CaB$_2$S$_4$ in Cccm by r2SCAN+rVV10 => heat of formation -1.14 eV/atom
ZrHf$_2$Ru in P4mm by DFT (LDA) => heat of formation -0.31 eV/atom
BaAg$_5$ in F-43m by MS2 (remark: doubtful: it includes the strain energy of another functional's geometry) => heat of formation -0.06 eV/atom
Mg$_3$Au$_2$In in P4/mmm by DFT (r2SCAN) => heat of formation -0.46 eV/atom